First-principles data

Compound	Symmetry	System	Method	Frequency ω at which the normalized cumulative κ$_L$ of 100 nm grains reaches 50% [1/cm]	Frequency ω at which the normalized cumulative κ$_L$ of 100 nm grains reaches 90% [1/cm]
rhombohedral SrHfO$_3$	R$\bar{3}$	calculated at 600 K	r²SCAN	62	162
M'-type europium orthotantalate	-	at 600 kelvin	r²SCAN	81	407
orthorhombic AuF	Pnma	calculated at 600 K	r2SCAN+rVV10	65	176
orthorhombic In$_2$O$_3$	Pbcn	calculated at 600 K	r²SCAN	78	197
orthorhombic SrIn$_2$Se$_4$	Cccm	calculated at 600 K	r2SCAN+rVV10	37	100
hexagonal SrTiSi$_3$O$_9$	P$\bar{6}$c2	calculated at 600 K	r²SCAN	120	438
barium strontium magnesium telluride BaSrMgTe3	Pnma	at 300 kelvin	r2SCAN+rVV10	42	92
triclinic CaAsP$_2$	P$\bar{1}$	calculated at 300 K	r²SCAN	71	152
cubic Sr$_6$UO$_8$	Fm$\bar{3}$m	calculated at 300 K	r2SCAN+U	61	215
hexagonal Ca$_6$CoN$_5$	P6$_3$/mcm	calculated at 300 K	r²SCAN	98	226
tetragonal NiPtHfO$_6$	P4$_2$nm	calculated at 600 K	r2SCAN+U	71	201
Mn3GaVSe8	R3m	at 300 K	r²SCAN	38	92
tetragonal CrSnRuO$_6$	P4$_2$nm	calculated at 600 K	r2SCAN+U	104	255
trigonal GaGeAsS	P3m1	calculated at 600 K	r2SCAN+rVV10	76	129
cubic MnInCr$_4$S$_8$	F$\bar{4}$3m	calculated at 600 K	r²SCAN	65	177
triclinic Lu$_2$Cu(SO$_4$)$_2$(TeO$_3$)$_2$	P$\bar{1}$	calculated at 300 K	r²SCAN	44	227